formula  symmetry  functional  maximum local magnetic moment [μ_B]  magnetic polarization J [T]  magnitude of the spin polarisation of the Fermi-level density of states [%]  magnetic energy difference ΔE = E_other − EFM (lowest-energy other order) [meV per magnetic atom]
V2BN  Cmcm  r2SCAN meta-GGA  0.51  0.00  0.00  -5
cubic CdMn7O12  -  r²SCAN+U  3.44  1.56  100  24
full-Heusler Co2SnTa  -  r2SCAN meta-GGA  1.45  0.60  90  44
AlBe6SiSr4  P-6m2  r²SCAN+rVV10  0.10  0.00  0.00  -9